TASK on r2SCAN geometries gives InGaZnO<sub>4</sub> (R3m) with [Ce_Ga] = 7.7×10²⁰ cm⁻³ (6.25% of all Ga sites) (Ga/Zn layer-ordered crystal, periodic neutral dopants, pristine r2SCAN cell, no SOC) (remark: not checked against measurements; its carriers are neither clearly free nor bound) a mean energy of the third-lowest majority-spin Ce f level in the conduction band (above the valence band edge) of 4.68 eV, a bottom of the third-lowest majority-spin Ce f level in the conduction band (above the valence band edge) of 4.68 eV, a top of the third-lowest majority-spin Ce f level in the conduction band (above the valence band edge) of 4.69 eV, a filling of the third-lowest majority-spin Ce f level in the conduction band of 0.0 % and a share on Ce of the third-lowest majority-spin Ce f level in the conduction band of 97 %.